First-principles data

Compound  System  Functional  Remark  Shortest bond from adsorbate O to surface Ta [Å]  Shortest hydrogen bond (O-H···O, from the adsorbate's H to the acceptor) [Å]  Largest change in C-O bond length on adsorption [Å]  Largest change in O-H bond length on adsorption [Å]  Largest change in C-H bond length on adsorption [Å]
acetic acid adsorbed on amorphous Ta2O5 with 4.7 OH per nm²  coverage 0.79 per nm², intact  r2SCAN+rVV10  one small patch, and a learned potential made the glass; the surface is metastable, as it has a lower form; at best metastable, as a reacted form is lower in r2SCAN+rVV10  2.27  1.68  -0.048  0.034  0.011